First-principles data

r2SCAN+D4 predicts that Li$_{4}$CdN$_{2}$ in C2/m (-2.4% biaxial strain in the (0001) plane) (remark: doubtful) has a m$_{e}$* of 0.61 m_0.

SevenNet-l3i5 (machine-learned potential) predicts that NbAlW2Ru4Co8 in I4mm has a lowest optical phonon frequency at Γ (imaginary shown as negative) of -74.19 cm-1.

r2SCAN+SOC predicts that NbMnIrAl in F-43m has a DOS within ~0.2 eV of E$_{F}$ of 0.039 states/eV per atom.

DFT-HSE06 gives Mo$_{3}$Pt$_{12}$Al in P4/mmm a net magnetic moment μ of 0.4 μB per atom.